Crystal & Space group & Theory & Result \\
\hline
Ba$_2$RuCuGa$_6$ & #166 & r2SCAN meta-GGA & d$_{NN}$(Ru–Ga) 2.45 Å; d$_{NN}$(Cu–Ga) 2.50 Å; d$_{NN}$(Ba–Ga) 3.47 Å \\
C$_{28}$H$_{22}$Cd$_3$O$_{20}$P$_4$ & #2 & r2SCAN+rVV10 & d$_{NN}$(H–O) 1.00 Å; d$_{NN}$(H–C) 1.08 Å; d$_{NN}$(C–O) 1.23 Å; C–C nearest-neighbor distance 1.38 Å; d$_{NN}$(P–O) 1.51 Å; d$_{NN}$(Cd–O) 2.19 Å \\